ZnPd6Mo (#123) was studied in LDA (remark: doubtful: it includes the strain energy of another functional's geometry), where its formation energy equals -0.2 eV atom⁻¹. Within HSE06, Zr2Ti2Ru (R-3m) is found to have an electronic density of states near the Fermi level (within about 0.2 eV) of 0.386 states/eV per atom. Experimentally, CrO2 (P42/mnm) has a saturation moment per atom of 0.677 μB (extrapolated to 0 K). CaF2-type chromium dioxide was studied in SCAN+rVV10, where its magnetic moment equals 0.7 μ_B/atom. Within EAM (force field), AlMoTaTi3 (#139) (remark: doubtful: it relaxed to a cell whose proportions differ from the given one's by over 8%) is found to have a compression modulus of 124 GPa. Be6S5O (#157) ((0001) in-plane biaxial strain of +0.8%) was studied in r2SCAN, where its lattice parameter along the a axis equals 5.789 Å, its c-axis length equals 5.424 Å, its ρ equals 2.430 g/cm³, its average nearest-neighbour interatomic distance equals 1.928 Å, its shortest Be–neighbor distance in the first coordination shell equals 1.718 Å and its largest Be–ligand distance in the first coordination shell equals 2.077 Å. Within r2SCAN, Al4N3P (#215) ((001) in-plane biaxial strain of +0.75%) is found to have a ρ of 2.966 g/cm³, an average nearest-neighbour interatomic distance of 1.995 Å, a shortest P–neighbor distance in the first coordination shell of 2.198 Å, a largest P–ligand distance in the first coordination shell of 2.198 Å and an out-of-plane strain normal to (001) of -0.763 %. ordered Mg0.4Cd0.2Hg0.2Zn0.2Te (#8) was studied in HSE06, where its calculated VBM–CBM gap equals 1.9 eV. Within r2SCAN, TaNaSe2 (#187) is found to have a formation energy of -1.1 eV atom⁻¹.